Calculated properties

Pb3S2Se (P2_1/m), (010) face, 8.4 Å thick by DFT-LDA (remark: doubtful: it includes the strain energy of another functional's geometry) -> E_surf 0.43 J/m^2
HfZr2S2Te3Se (Cm) by r2SCAN+D3(BJ) -> average DOS within approximately ±0.4 eV of the Fermi level 0.156 states/eV per atom, Hill shear modulus 19.35 GPa, Young's modulus (Voigt–Reuss–Hill average) 46.48 GPa, ν (Hill average) 0.201
FeNiZn2 (P4/mmm), (110) face, 5.5 Å thick by DFT-LDA (remark: doubtful: it includes the strain energy of another functional's geometry) -> E_surf 2.56 J/m^2
Ag12In6Sn (R-3), neutral missing In atom (v_In), 38 atoms/cell by HISS -> average DOS within approximately ±0.4 eV of the Fermi level 0.292 states/eV per atom
Ba2V3O9 (P2_1), vanadium-site Bi (Bi_V) (site 3 of 3), 1/6 substitution by r²SCAN -> lattice constant a 7.934 Å, b lattice parameter 6.442 Å, c 9.328 Å, mean shortest interatomic distance from the doping site 2.126 Å, relative variation of the volume per atom 4.039 %
ZrS (P4/nmm) by r²SCAN -> enthalpy of formation -1.69 eV per atom
Sc2BiSe (R3m) by r²SCAN -> average DOS within approximately ±0.2 eV of the Fermi level 0.604 states/eV per atom, average Fermi velocity 3.190 10⁵ m/s
W2Mo (Cmcm), (001) surface, 11.1 Å film by LDA (VWN) (remark: doubtful) -> average DOS within approximately ±0.2 eV of the Fermi level 0.737 states/eV per atom